Computed values

compound; case; functional; remark; σ over samples of min E_f + Em (long-range), charge +1 [eV]
H at an interstitial site in amorphous In-Ga oxide (In:Ga = 1:1 at. ratio); Fermi level at the conduction band edge, relative to ½H2; r2SCAN meta-GGA; "a learned potential made the glass; the activation energy is too high, to judge by measurements"; 0.12